First-principles data

With PBEsol, we obtain for CaHfAs2 (R-3m) (+1% biaxial strain in the (0001) plane, other dimensions held) a N(E) within ~0.2 eV of E_F of 0.159 states/eV per atom, a mean carrier speed at the Fermi energy of 6.154 10⁵ m/s, an energy relative to the unstrained structure of 2.355 meV atom⁻¹ and an average in-plane stress (tensile positive) of 1.762 GPa.

Calculations on intermetallic W5Nb (Cmmm) with rSCAN yield a N(E) within ~0.2 eV of E_F of 0.390 states/eV per atom.

With PBEsol, we obtain for intermetallic Mn2CoNi (P4/mmm) (+3.6% shear deformation between [100] and [001]) a N(E) within ~0.2 eV of E_F of 0.848 states/eV per atom, a mean carrier speed at the Fermi energy of 2.582 10⁵ m/s, an electron spin polarization in an energy window around E_F of 39.17 %, a largest atomic spin magnetic moment of 3.169 Bohr magnetons, an energy relative to the unstrained structure of 5.222 meV atom⁻¹ and a σ_shear of 4.140 GPa.

With PBE, we obtain for hafnium tantalum titanium silicide (HfTa2TiSi4) (Pmmm) (P = 20 GPa) a N(E) within ~0.2 eV of E_F of 0.452 states/eV per atom.

Calculations on hafnium telluride (HfTe2) (P-3m1) with AM05 yield a N(E) within ~0.2 eV of E_F of 0.303 states/eV per atom and a mean carrier speed at the Fermi energy of 5.210 10⁵ m/s.

With WC, we obtain for intermetallic RuRhAl2 (Fm-3m) a N(E) within ~0.2 eV of E_F of 0.287 states/eV per atom and a mean carrier speed at the Fermi energy of 8.078 10⁵ m/s.

With PBEsol, we obtain for Ta3Al5 (P4/mmm) a N(E) within ~0.2 eV of E_F of 0.450 states/eV per atom.

Calculations on NbTa3P4 (Pm) (+1.2% uniaxial strain along [100]) with PBEsol yield a N(E) within ~0.2 eV of E_F of 0.357 states/eV per atom, an energy relative to the unstrained structure of 1.182 meV atom⁻¹ and a longitudinal stress in uniaxial tension (+) or compression (−) of 1.830 GPa.